{"formula": "Si2C", "sg": "I41/amd", "case": "(110) surface, 8.0 Å film", "xc": "HSE03", "work function φ [eV]": 5.10}
{"formula": "ZrTi2SnS8", "sg": "P2/m", "case": "Ga substituting for Sn, 1 in 4", "xc": "r2SCAN+D3(BJ)", "substitution energy E_sub [eV]": 0.32}
{"formula": "HgCdS2", "sg": "R3m, no. 160", "case": "Zn_Hg center, substitution level 1/7", "xc": "r²SCAN", "substitution energy E_sub [eV]": -1.51}
{"formula": "AlGa7Sb8", "sg": "R3m, no. 160", "case": "V_Sb^{×} center (site 7 of 8), 48 atoms/cell", "xc": "HSE", "calculated energy gap between occupied and unoccupied states [eV]": 0.000}
{"formula": "AlMoN2", "sg": "P3m1, no. 156", "case": "(11-20) facet, t_film = 9.0 Å", "xc": "HSE", "work function φ [eV]": 3.77}
{"formula": "Ag4PdSr", "sg": "F-43m, no. 216", "case": "V_Ag^{×} center, supercell size: 24 atoms, reference: pure elements", "xc": "HSE", "remark": "doubtful: it includes the strain energy of another functional's geometry", "defect formation enthalpy ΔH_f [eV]": 0.57}
{"formula": "Sn2Ni4SeS5", "sg": "Cm", "xc": "SevenNet-l3i5 (machine-learned potential)", "remark": "doubtful: it relaxed to a cell whose proportions differ from the given one's by over 8%", "shear sound speed (polycrystalline) [km s⁻¹]": 1.959, "elastic Debye temperature θ_D [K]": 244.8}
{"formula": "NiSrSi2", "sg": "R-3m, no. 166", "case": "(10-10) facet, t_film = 5.6 Å", "xc": "r²SCAN", "avg. NN distance r_NN [angstrom]": 2.467, "film thickness (nucleus to nucleus) [angstrom]": 4.612, "shortest interatomic distance d_min [angstrom]": 2.183}
{"formula": "Sc3MgS", "sg": "Pm-3m, no. 221", "case": "Mn_Mg center, substitution level 1/8", "xc": "optB88-vdW", "remark": "doubtful", "DOS near E_F (about ±0.4 eV) [states/eV per atom]": 0.903}
{"formula": "Mo3W3Ta2", "sg": "Pmm2, no. 25", "case": "Nb_Mo center (next to 4 Mo, 2 Ta and 2 W), substitution level 1/12", "xc": "r²SCAN", "lattice constant a [angstrom]": 3.196, "lattice constant b [angstrom]": 4.507, "c-axis lattice parameter [angstrom]": 9.053, "average distance from the impurity site to the 8 nearest atoms [angstrom]": 2.764, "relative change in volume per atom [%]": 0.374}
{"formula": "CaScBi2", "sg": "R-3m", "case": "(10-10) surface, 12.2 Å film", "xc": "GGA-PBEsol", "work function φ [eV]": 3.17}
{"formula": "Pd7Cr3", "sg": "C2/m, no. 12", "case": "(110) facet, t_film = 14.9 Å", "xc": "r²SCAN", "remark": "not the ground state", "DOS near E_F (about ±0.2 eV) [states/eV per atom]": 0.989, "spin polarization near the Fermi level [%]": 67.29, "largest local spin magnetic moment μ_spin [μB]": 3.751}